DFT results

According to r2SCAN with HSE06 band edges, Al on Mg's site in Mg2SiO4 in Fd-3m (remark: further charges may be stable) has a (+1/0) defect level below the bottom of the conduction band of 0.50 eV.
At the r2SCAN level, the neutral molybdenum vacancy (VMo) in monoclinic HfMo2O8 in No. 15 (in the molybdenum-rich limit) shows an E_f (unrelaxed) of 17.34 eV and a change in net magnetic moment of 2 Bohr magnetons.